- PdSe (P42/m), +2% uniaxial strain along [100], other dimensions held: DFT-PBEsol average distance from each atom to its closest neighbor 2.446 Å, min. Pd–1NN distance 2.439 Å, d<sub>max</sub> from Pd to its first coordination shell 2.475 Å
- VPt<sub>2</sub>Se<sub>4</sub>Te<sub>2</sub> (C2/m, no. 12), ε = +1.6% along [010], all other strain components zero: PBE+D3(BJ) average distance from each atom to its closest neighbor 2.562 Å, min. Se–1NN distance 2.527 Å, d<sub>max</sub> from Se to its first coordination shell 2.580 Å
- Dy<sub>2</sub>O<sub>2</sub>Te (I4/mmm, no. 139), with the lattice vectors of Ce<sub>2</sub>O<sub>2</sub>Te: DFT-PBE average distance from each atom to its closest neighbor 2.543 Å, average distance from the Dy site to its 4 nearest neighbors 2.282 Å
- wurtzite GaAs (P63mc), +6.75% shear strain between [11-20] and [1-100]: DFT-r2SCAN average distance from each atom to its closest neighbor 2.429 Å, min. As–1NN distance 2.429 Å, d<sub>max</sub> from As to its first coordination shell 2.480 Å
- Mg3ZnO4 (Pm-3m), +0.75% shear strain between [001] and [110]: DFT-PBEsol average distance from each atom to its closest neighbor 2.114 Å, min. Mg–1NN distance 2.114 Å, d<sub>max</sub> from Mg to its first coordination shell 2.114 Å
- Sb, two-dimensional structure, -1% in-plane biaxial strain: DFT-PBEsol average distance from each atom to its closest neighbor 2.819 Å, separation of the outermost nuclei along the surface normal 2.797 Å, min. Sb–1NN distance 2.819 Å, d<sub>max</sub> from Sb to its first coordination shell 2.905 Å
- ZrZnP (P-62m, no. 189), ε = +2.4% along [0001], all other strain components zero: DFT-PBE average distance from each atom to its closest neighbor 2.556 Å, min. Zn–1NN distance 2.526 Å, d<sub>max</sub> from Zn to its first coordination shell 2.587 Å
- CuAlSSe (R3m, no. 160), -2.25% (11-20) biaxial strain, out-of-plane dimension fixed: DFT-PBE average distance from each atom to its closest neighbor 2.266 Å, min. Se–1NN distance 2.464 Å, d<sub>max</sub> from Se to its first coordination shell 2.479 Å
- WSeTe, two-dimensional structure, +0.8% in-plane biaxial strain: DFT-PBE average distance from each atom to its closest neighbor 2.626 Å, separation of the outermost nuclei along the surface normal 3.478 Å, min. Te–1NN distance 2.733 Å, d<sub>max</sub> from Te to its first coordination shell 2.733 Å
- theophrastite (H<sub>2</sub>NiO<sub>2</sub>), +1.5% (0001) biaxial strain, out-of-plane dimension fixed: rev-vdW-DF2 average distance from each atom to its closest neighbor 1.202 Å, min. Ni–1NN distance 2.087 Å, d<sub>max</sub> from Ni to its first coordination shell 2.087 Å
- LaYRh6Al4 (P6/mmm), on the lattice of LaYRh6Sn4: DFT-PBE average distance from each atom to its closest neighbor 2.768 Å, average distance from the Al site to its 6 nearest neighbors 2.656 Å
- PdGa2Si2 (P-3m1), on the lattice of PdAl2Si2: DFT (LDA) average distance from each atom to its closest neighbor 2.453 Å, average distance from the Ga site to its 7 nearest neighbors 2.633 Å
- MgScAlO<sub>4</sub> (R3m, no. 160), +1.5% (0001) biaxial strain, out-of-plane dimension fixed: DFT-PBE average distance from each atom to its closest neighbor 1.959 Å, min. Al–1NN distance 1.867 Å, d<sub>max</sub> from Al to its first coordination shell 1.916 Å
- PbO, sheet, +3% uniaxial strain in its plane, at right angles to a shortest lattice vector: DFT-PBE average distance from each atom to its closest neighbor 2.335 Å, separation of the outermost nuclei along the surface normal 2.392 Å, min. Pb–1NN distance 2.335 Å, d<sub>max</sub> from Pb to its first coordination shell 2.371 Å, resulting in-plane strain in the transverse direction -2.961 %
- WMoSe<sub>2</sub>Te<sub>2</sub> (P-6m2, no. 187), ε = +2% along [11-20], all other strain components zero: rev-vdW-DF2 average distance from each atom to its closest neighbor 2.639 Å, min. Te–1NN distance 2.710 Å, d<sub>max</sub> from Te to its first coordination shell 2.720 Å
- Lu<sub>2</sub>CoRu<sub>5</sub>B<sub>4</sub> (Cmmm, no. 65), +2% (010) biaxial strain, out-of-plane dimension fixed: DFT-PBEsol average distance from each atom to its closest neighbor 2.305 Å, min. Co–1NN distance 2.133 Å, d<sub>max</sub> from Co to its first coordination shell 2.133 Å
- Sr2TiSnO6 (P4/mmm), on the lattice of Sr2ZrSnO6: DFT-PBEsol average distance from each atom to its closest neighbor 2.180 Å, average distance from the Ti site to its 6 nearest neighbors 2.022 Å
- NbCoNiSi<sub>2</sub> (I-4m2, no. 119), with the lattice vectors of HfCoNiSi<sub>2</sub>: DFT-PBEsol average distance from each atom to its closest neighbor 2.355 Å, average distance from the Nb site to its 16 nearest neighbors 2.942 Å
- Si2GeSn (Cm), +5.4% shear strain between [010] and [100]: DFT-PBEsol average distance from each atom to its closest neighbor 2.430 Å, min. Ge–1NN distance 2.393 Å, d<sub>max</sub> from Ge to its first coordination shell 2.651 Å
- InGaSe<sub>2</sub>, two-dimensional structure, +1.5% in-plane biaxial strain: DFT-PBE average distance from each atom to its closest neighbor 2.606 Å, separation of the outermost nuclei along the surface normal 5.069 Å, min. Ga–1NN distance 2.560 Å, d<sub>max</sub> from Ga to its first coordination shell 2.647 Å
- ZnSnO<sub>2</sub>, two-dimensional structure: DFT-PBE average distance from each atom to its closest neighbor 2.081 Å, separation of the outermost nuclei along the surface normal 1.583 Å, lattice parameter a 3.935 Å, average distance from the Zn site to its 4 nearest neighbors 2.019 Å
- Si<sub>3</sub>C (P3m1, no. 156), at 6 GPa: DFT-PBEsol average distance from each atom to its closest neighbor 1.990 Å
- tetragonal SnP, -3% (001) biaxial strain, out-of-plane dimension fixed: DFT-PBE average distance from each atom to its closest neighbor 2.612 Å, min. P–1NN distance 2.612 Å, d<sub>max</sub> from P to its first coordination shell 2.687 Å
- LuF<sub>3</sub> (P-3m1, no. 164), ε = -3.6% along [0001], all other strain components zero: DFT-PBE (remark: doubtful) average distance from each atom to its closest neighbor 2.166 Å, min. Lu–1NN distance 2.049 Å, d<sub>max</sub> from Lu to its first coordination shell 2.282 Å